Formula & Case & Functional & Remark & Thermochemical threshold E$_{th}$(0 K) [eV] \\
\hline
the gas-phase dissociative electron attachment e⁻ + Ru(Me-amd)(CO)2 → Ru(Me-amd)(CO)⁻ + CO & Me-amd: N,N'-dimethylacetamidinato & B2GP-PLYP-D3(BJ)//ωB97X-D3(BJ) & not checked against measurements & 1.33 \\
the gas-phase dissociative electron attachment e⁻ + IrF(CO) → Ir(CO) + F⁻ & - & B2GP-PLYP-D3(BJ)//ωB97X-D3(BJ) & not checked against measurements & 0.67 \\
dissociative attachment of a free electron to GeH$_2$I (gas phase, products GeH$_2$⁻ and I) & - & CCSD(T)//ωB97X-D3(BJ) & not checked against measurements & 0.69 \\
dissociative electron capture by AgS to give Ag + S⁻ in the gas phase & - & B2GP-PLYP-D3(BJ)//ωB97X-D3(BJ) & not checked against measurements & 0.21 \\
InCl$_2$⁺ + PH$_3$ + 2e⁻ channel in electron ionization of gas-phase InCl$_2$(PH$_3$) & - & ωB97M-V//ωB97X-D3(BJ) & not checked against measurements & 8.52 \\
gas-phase dissociative electron attachment e⁻ + SbH2Et → SbHEt + H⁻ & - & PBE0-D3(BJ)//ωB97X-D3(BJ) & not checked against measurements & 2.14 \\
RhF(CO)$_2$⁺ + CO + 2e⁻ channel in electron ionization of gas-phase RhF(CO)$_3$ & - & ωB97M-V//ωB97X-D3(BJ) & not checked against measurements & 10.45 \\
gas-phase OH⁺ formation via e⁻ + H$_2$SO$_4$ → SO$_2$(OH) + OH⁺ + 2e⁻ & parent molecule: sulfuric acid & ωB97M-V//ωB97X-D3(BJ) & not checked against measurements & 16.85 \\
the gas-phase dissociative ionization e⁻ + YCl3 → YCl2⁺ + Cl + 2 e⁻ & - & B2GP-PLYP-D3(BJ)//ωB97X-D3(BJ) & not checked against measurements & 11.86 \\
gas-phase ion-pair formation e⁻ + InH2Ph → InH2⁺ + Ph⁻ + e⁻ & - & B2GP-PLYP-D3(BJ)//ωB97X-D3(BJ) & not checked against measurements & 8.87 \\
the gas-phase dissociative electron attachment e⁻ + SiHClBrI → SiHBrI⁻ + Cl & - & r2SCAN-D4//ωB97X-D3(BJ) & not checked against measurements & 1.93 \\
gas-phase DEA reaction PHF$_2$ + e⁻ → PHF + F⁻ & - & r2SCAN-D4//ωB97X-D3(BJ) & not checked against measurements & 1.80 \\
gas-phase dissociative electron attachment e⁻ + AlCl2(OEt) → AlCl(OEt)⁻ + Cl & - & CCSD(T)//ωB97X-D3(BJ) & not checked against measurements & 3.05 \\
As(OH)$_2$⁺ + OH + 2e⁻ channel in electron ionization of gas-phase As(OH)$_3$ & - & B2GP-PLYP-D3(BJ)//ωB97X-D3(BJ) & not checked against measurements & 11.34 \\
gas-phase dissociative ionization e⁻ + Zn(OH)(dmap) → Zn(OH)⁺ + dmap + 2 e⁻ & dmap: 1-dimethylamino-2-propoxo & ωB97M-V//ωB97X-D3(BJ) & not checked against measurements & 12.88 \\
gas-phase ion-pair formation e⁻ + VEtCl3 → VEtCl2⁺ + Cl⁻ + e⁻ & - & ωB97M-V//ωB97X-D3(BJ) & not checked against measurements & 7.93 \\
NH$_2$⁻ formation from SiF(NH$_2$)$_2$ by gas-phase DEA with loss of neutral SiF(NH$_2$) & - & PBE0-D3(BJ)//ωB97X-D3(BJ) & not checked against measurements & 2.04 \\
dissociative (e,2e) reaction of gas-phase ZrHF$_2$ leading to neutral ZrF$_2$ and the H⁺ ion & - & B2GP-PLYP-D3(BJ)//ωB97X-D3(BJ) & not checked against measurements; a ground state's spin is unsure & 16.74 \\
electron-impact ion-pair formation from gas-phase Si(CF$_3$)F yielding SiF⁺ and CF$_3$⁻ & - & ωB97M-V//ωB97X-D3(BJ) & not checked against measurements & 8.45 \\
dissociative electron ionisation of isolated Mo(C$_6$H$_6$) (products: Mo⁺, C$_6$H$_6$, 2 e⁻) & - & CCSD(T)//ωB97X-D3(BJ) & not checked against measurements; some of this molecule's thresholds have a large triples correction & 8.39 \\
gas-phase dissociative ionization e⁻ + SiEt2Cl2 → SiEtCl2⁺ + C2H5 + 2 e⁻ & - & ωB97M-V//ωB97X-D3(BJ) & not checked against measurements & 10.90 \\
gas-phase dissociative ionization e⁻ + GeEt2 → GeEt + C2H5⁺ + 2 e⁻ & - & r2SCAN-D4//ωB97X-D3(BJ) & not checked against measurements & 10.62 \\
gas-phase dissociative electron attachment e⁻ + SiMe3(CH2tBu) → SiMe2(CH2tBu) + CH3⁻ & - & ωB97M-V//ωB97X-D3(BJ) & not checked against measurements & 3.92 \\
gas-phase dissociative ionization e⁻ + MoMeCl4 → MoMeCl3⁺ + Cl + 2 e⁻ & - & r2SCAN-D4//ωB97X-D3(BJ) & not checked against measurements & 10.55 \\